Computed values

With mBEEF, we obtain for the As3 Ga6 P2 Sb1(010) surface (space group Cm) (slab thickness = 17.9 Å) an ionization potential of 5.15 eV.
Calculations on the I5 In1 Tl4(010) surface (space group Immm) (slab thickness = 13.7 Å) with r2SCAN yield an ionization potential of 5.17 eV.
With HSE06+D3, we obtain for a sheet of CuP2BiSe6 (space group R-3) (1 layer) (remark: doubtful) an ionization potential of 6.33 eV.
Calculations on the Ca3 Cr1 N3(001) surface (space group Cmcm) (slab thickness = 12.5 Å) with MS-B86bl yield an ionization potential of 2.89 eV.